DFT results

Q: What does r2SCAN give for the B–Mg complex (B(Si)–Mg(Si)) in α-quartz SiO₂ (space group P3₂21, No. 154) (defect charge -1, C1 point symmetry)?
A: The average distance between the defect B atom and 3 neighboring O atoms is 1.362 Å and the net integrated spin magnetization is 0 Bohr magnetons.

Task: estimate the HSE06 at r2SCAN's lattice result for the B–vacancy complex (B(Mg)–V(O)) in MgO (Cs-symmetric defect, net charge +3).
Answer: average distance between the defect B atom and 3 neighboring O atoms 1.398 Å